First-principles data

GeSiN2O(010) slab [#9], 11.4 Å film; DFT-PBE; E_vac − E_VBM 6.60 eV
CrOCl (chromium(III) oxychloride) [#59], 2D sheet, 1 layer; r2SCAN+rVV10; E_vac − E_VBM 6.44 eV
MoO3-II [P21/m], sheet, 2 layers; vdW-DF-cx; E_vac − E_VBM 8.35 eV [measured: MoO3 (Pnma): ionisation energy = 9.5 eV]
AlAs (aluminum arsenide), (110)-oriented film, about 14 Å thick; DFT (r2SCAN); E_vac − E_VBM 5.64 eV
MgSiN2 (magnesium silicon nitride) [#156], (11-20) face, 7.7 Å film; DFT (r2SCAN); E_vac − E_VBM 4.92 eV
cassiterite (tin dioxide), (100) face, 9.7 Å film; HSE06@PBE (remark: doubtful: the step to a band edge, which was taken from another method's bands, may not hold here); E_vac − E_VBM 9.33 eV [measured: SnO2 (P42/mnm): ionisation energy = 7.9 eV]
CaV2O6 [C2/m], (010) surface, 3.7 Å film; DFT-PBEsol; E_vac − E_VBM 7.18 eV
2H-WSSe [P63mc], sheet, 3 layers; r2SCAN+rVV10 (remark: doubtful); E_vac − E_VBM 3.91 eV
GeSe (germanium selenide), 2D sheet; DFT-PBEsol; E_vac − E_VBM 4.17 eV
ferroelectric lithium niobate(11-20) slab, 7.7 Å film; DFT-PBEsol; E_vac − E_VBM 7.20 eV
GeSb2Se4, 2D sheet; DFT-PBE (remark: doubtful); E_vac − E_VBM 4.79 eV
SiGe(11-20) slab [#166], 7.9 Å film, hydrogen-capped; HSE06@PBE; E_vac − E_VBM 4.93 eV
As2Se3, sheet; DFT-PBEsol; E_vac − E_VBM 5.24 eV
rhombohedral chromium(III) chloride, 2D sheet, 1 layer; DFT (LDA); E_vac − E_VBM 6.53 eV
Hg2SSe(11-20) slab [#156], 8.5 Å film; WC; E_vac − E_VBM 5.57 eV
MoTe4Br [#2], 2D sheet, 1 layer; HSE06@PBE; E_vac − E_VBM 5.39 eV
Al2PCl [#31], 2D sheet, 2 layers; r2SCAN+D3(BJ); E_vac − E_VBM 6.30 eV
ScGaO3(11-20) slab [#148], 5.2 Å film; DFT (LDA); E_vac − E_VBM 6.90 eV
thenardite (sodium sulfate) [#70], (010) face, 11.9 Å film; WC; E_vac − E_VBM 6.17 eV
Ga4As3Sb(010) slab [#8], 6.1 Å film; DFT-PBEsol; E_vac − E_VBM 5.20 eV
GeZrO4 [Cmmm], (100) surface, 13.2 Å film; DFT (r2SCAN); E_vac − E_VBM 8.11 eV
MoSeTe [#186], 2D sheet, 2 layers; hybrid DFT (HSE06) (remark: doubtful); E_vac − E_VBM 4.49 eV
SnSi3CGe3(010) slab [#8], 7.6 Å film; DFT-PBE; E_vac − E_VBM 4.50 eV
AlGa2N3 [Fmm2], sheet, 2 layers; DFT (LDA); E_vac − E_VBM 5.73 eV